Calculated properties

r2SCAN+rVV10 with HSE06 band edges gives a film of cubic CoGa(110) on tetragonal CaCrO₄(100) (remark: this method failed a lab check: a barrier's change between two metals on one substrate) a Schottky barrier Φ_n of 0.29 eV and a Schottky barrier Φ_p of 3.27 eV. r2SCAN with HSE06's opening predicts that amorphous SiO₂/largely crystalline HfO₂ with an oxide layer whose cations are 75% P and 25% Nb (remark: a learned potential made the glass) has a calculated band gap E_g of the slab of 4.174 eV. r2SCAN meta-GGA gives BaGe6 on GaN(0001) a specific interface energy γ_i of 1.14 J m⁻². HSE06+SOC gives the interface of Ge with Ge₀.₇₈₁₂₅Si₀.₂₁₈₇₅, coherently strained to (001)-oriented Ge a conduction band discontinuity ΔE_c (positive if higher in the second layer) of -0.039 eV, a valence band discontinuity ΔE_v (positive if higher in the first layer) of 0.136 eV, a calculated energy gap of the first layer of 0.716 eV and a calculated energy gap of the second layer of 0.813 eV. dielectric-dependent PBE0 gives 4H-SiC covered by a-Hf₀.₇Ca₀.₃O₁.₇ (remark: a learned potential made the glass) a calculated gate dielectric bandgap of 6.315 eV. r2SCAN with HSE06 band edges gives Zr on CdTe(001) (remark: this method failed a lab check: a barrier's change between two contacts on one III–V crystal; this method failed a lab check: a barrier's change between two nitrides or other such compounds on Si or Ge) a Schottky barrier Φ_n of 0.45 eV and a Schottky barrier Φ_p of 0.79 eV. r2SCAN meta-GGA gives WC on top of SiGe(110) a specific interface energy γ_i of 2.01 J m⁻². r2SCAN+rVV10 gives cubic CdTe(110)/tetragonal HgCdTe₂(112) [zincblende (110)], coincidence cell 3 a W_sep of 0.68 J m⁻², a minimum distance across the interface of 2.82 Å and an interface dipole potential step of 0.06 eV. r2SCAN+rVV10 gives P63/mmc Ti3Al(0001) on P-3m1 SrMg2As2(0001) (remark: this method failed a lab check: work of separation) a W_sep of 1.56 J m⁻². a dielectric-dependent hybrid+SOC predicts that the interface of Pb₀.₅Ca₀.₅ZrO₃ with Sr₀.₅Ca₀.₅Zr₀.₇₅Ti₀.₂₅O₃, coherently strained to (001)-oriented Sr₀.₅Ca₀.₅Zr₀.₇₅Ti₀.₂₅O₃ (remark: this method failed a lab check: barrier for electrons) has a conduction band discontinuity ΔE_c (positive if higher in the second layer) of -0.808 eV. r2SCAN+rVV10 predicts that cubic TbHg(110)/orthorhombic Sr₂PdO₃(001) has a minimum interfacial distance of 2.11 Å and an interface dipole barrier of 1.59 eV. HSE06+SOC gives In0.4375Ga0.5625Sb/In0.3125Al0.6875Sb on In0.4375Ga0.5625Sb(001) a conduction band discontinuity ΔE_c (positive if higher in the second layer) of 0.791 eV, a valence band discontinuity ΔE_v (positive if higher in the first layer) of 0.289 eV, a calculated energy gap of the first layer of 0.236 eV and a calculated energy gap of the second layer of 1.316 eV.